According to RPBE, one adsorbed cobalt atom at a step with a triangular microfacet (B type) on the (111) surface of iridium (remark: the same calculation in r2SCAN+rVV10 missed its lab check on barriers) has a hopping activation energy on the upper side of the step, on the terrace of 0.241 eV, a hopping activation energy along the base of the step of 0.428 eV, a step-descent barrier by hopping, from the upper step edge of 0.294 eV, an Ehrlich–Schwoebel barrier for hopping (step-descent saddle energy minus terrace saddle energy) of 0.078 eV, a step-edge exchange barrier for downward transport, referenced to the adatom at the upper edge of 0.750 eV and an Ehrlich-Schwoebel (ES) barrier, exchange mechanism, as descent saddle minus terrace saddle of 0.534 eV. At the HSE06-D3//r2SCAN+rVV10 level, Sn(NMe2)4 adsorbed on aminated monoclinic HfO2(001), with 3.8 bridging NH2 and 3.8 bridging OH per nm² (coverage 0.95 per nm², intact) (remark: not checked against measurements; the surface is metastable, as it has a lower form; at best metastable, as a reacted form is lower in r2SCAN+rVV10) shows an energy of adsorption, negative when adsorption is favorable of -1.32 eV.